DFT results

formula; symmetry; method; constant-volume specific heat capacity at 298 K [J/(g K)]
Li6UO6; R-3m; r²SCAN; 0.631
Cd2OS; Cmc2_1; r²SCAN; 0.329
Ba2SiSe2S2; P21/m; r2SCAN+rVV10; 0.305
ClCu3ErO8Se2 francisite; -; r²SCAN; 0.431
huntite-type gadolinium chromium borate; -; r2SCAN+U; 0.555
CsErO7P2; P2_1/c; r²SCAN; 0.393
NiV2Te2O10; P-1; r2SCAN+U; 0.482
Gd2GeO5; C2/c; r²SCAN; 0.333